Simulation summary

We ran r²SCAN+rVV10 on a bilayer of GaSe-type GaInS2 (S-Ga-In-S from the bottom) in AbbA CbbC stacking (stacking listed bottom to top, anions in uppercase) (remark: not checked against measurements) and found that its theoretical band gap Eg is 1.85 eV.
We ran DFT (PBEsol) on anti-site disordering in cubic ruthenium monoaluminide [Pm3̄m, cubic] (Bragg–Williams order parameter 0.91, with 1 for perfect order and 0 for complete disorder, initialized ferromagnetically) and found that its Fermi-level DOS per atom is 0.72 states/(eV atom) and its energy per atom relative to the perfect crystal is 0.050 eV/atom.
When an O atom (bonded to 3 Ga; 3.04 Å from the defect) at an O vacancy holding one H (charge -1; as H on metal; the missing O was bonded to 1 In and 2 Ga; nearest metals Ga at 1.7 Å, Ga at 1.9 Å, In at 2.2 Å, In at 3.2 Å and Ga at 3.5 Å) in amorphous In-Ga oxide (In:Ga = 1:2) is calculated with r2SCAN meta-GGA (remark: such values missed their lab check; a learned potential made the glass; the structure isn't a minimum in HSE06; metals trap two of the electrons, and in HSE06 such forms are almost never as stable as charge +1), the ¹⁷O C_Q is 6.40 MHz and the EFG asymmetry parameter η is 0.52.
We ran r2SCAN meta-GGA on a C self-interstitial next to Sn on a lattice site in diamond (carbon) (charge +1, Cs symmetry, local vibrational mode: the 4th highest of 4 found about its light atoms, mostly of atoms other than the defect's C) (remark: the defect has a further local mode, which wasn't calculated) and found that its modal kinetic energy fraction (one C at 1.34 Å from the defect C) is 0.24, its modal kinetic energy fraction (one C at 1.37 Å from the defect C) is 0.19, its modal kinetic energy fraction (one C at 1.31 Å from the defect C) is 0.09, its mode KE fraction on one nearby C is 0.06 and its proportion of the vibrational mode's kinetic energy localised on the carbon of the defect is 0.02.
We ran r2SCAN meta-GGA on an O atom (of a hydroxyl; neighbours In at 2.08 Å (which has 5 O), In at 2.32 Å (6 O), In at 2.39 Å (6 O); H at 1.013 Å; 1.01 Å from the defect) at interstitial H (charge +1; as a hydroxyl; nearest metals Zn at 2.5 Å, In at 2.6 Å, In at 2.6 Å, In at 2.7 Å and In at 3.1 Å) in a-In-Zn-O (cation ratio In:Zn = 1:1) (remark: such values missed their lab check; a learned potential made the glass; includes a lasting rearrangement of the glass) and found that its ¹⁷O C_Q is 3.84 MHz and its EFG asymmetry parameter η is 0.67.
We ran LAK with a full core hole on r²SCAN geometries on an O atom (neighbours Ga at 1.86 Å (which has 4 O), In at 2.04 Å (5 O), In at 2.31 Å (5 O); 1.98 Å from the defect) at an O vacancy (charge +2; the missing O was bonded to 1 In and 2 Ga; nearest metals Ga at 2.2 Å, In at 2.2 Å, Ga at 2.8 Å, Zn at 3.0 Å and In at 3.1 Å) in amorphous phase of In-Ga-Zn-O with 2:3:1 cation stoichiometry (remark: such values missed their lab check; a learned potential made the glass) and found that its O K-edge XAS onset shift vs. the same atom in the defect-free structure is -0.54 eV and its O K-edge XANES centroid shift (same atom, with defect minus without) is -0.18 eV.
When the etch step (*Ge)2(*GeH)GeBr + HCl(g) → (*Ge)2GeBrCl + *GeH2 (HCl breaking the Ge-Ge dimer bond) on Ge(100)-(2×1), with one H on each dimer atom (1.28 nm² cell) is calculated with r²SCAN+rVV10 (remark: its k-points omit Γ, so the gap may be too wide), the energy of the highest occupied state of the initial slab, referenced to vacuum is -5.21 eV and the vacuum-referenced lowest unoccupied eigenvalue of the slab prior to the step is -3.82 eV.
When the gas-phase dissociative ionization e⁻ + LaCl2(NEtMe) → LaCl2 + NEtMe⁺ (rearranged) + 2 e⁻ is calculated with CCSD(T)//ωB97X-D3(BJ) (remark: not checked against measurements), the thermochemical onset at 0 K is 9.10 eV.
When an excess oxygen atom in a-Pd₈₀Si₂₀ (in one cell, at the most stable site, with nearby atoms Si 1.66, Pd 2.23, Pd 2.27, Pd 2.44 Å away, without zero-point energy) is calculated with PBEsol on rescaled r²SCAN geometries (remark: not checked against measurements; a learned potential made the glass), the energy change per atom on dissolving from triplet O₂ gas into the most stable site is -0.71 eV.
We ran DD-PBE0 on HSE06 geometries on Y on Hf's site next to Zr on Hf's site in monoclinic HfO2 [P21/c] (charge +1, spin 1, about C1 symmetry, nucleus: O with 2 Hf at 2.10 to 2.12 Å, 1 Y at 2.25 Å and 1 O at 2.27 Å, 2.65 Å from the atom with the most spin) and found that its a_iso(¹⁷O) is -30.0 MHz, its anisotropic ¹⁷O hyperfine coupling constant b (A∥ = a + 2b) is -38.2 MHz, its quadrupolar coupling constant χ of oxygen-17 is -8.80 MHz and its local spin population from Voronoi analysis is 0.488 electrons.
When a substitutional Sr impurity at the Zr site next to a substitutional N impurity at the O site in monoclinic zirconium(IV) oxide (charge +2, spin 1/2, on the O site with 3 Zr at a mean 2.09 Å, about C1 symmetry, nucleus: O with 1 N at 1.36 Å and 3 Zr at 2.26 to 2.42 Å, 1.36 Å from the atom with the most spin) is calculated with PBEsol on HSE06 geometries, the a_iso(¹⁷O) is -5.95 MHz, the anisotropic ¹⁷O hyperfine coupling constant b (A∥ = a + 2b) is -21.9 MHz, the quadrupolar coupling constant χ of oxygen-17 is -11.4 MHz and the local spin population from Voronoi analysis is 0.124 electrons.
We ran r2SCAN meta-GGA on hexagonal cadmium monosulfide [P6₃mc, hexagonal] (wurtzite, uniaxial tension along [101̄0], all other stress components relaxed) and found that its true stress at 15% tensile strain is 7.89 GPa, its true stress at 17.5% tensile strain is 8.86 GPa, its true stress at 19.4% tensile strain is 9.30 GPa, its true stress at 20% tensile strain is 9.41 GPa and its true stress at 20.3% tensile strain is 9.42 GPa.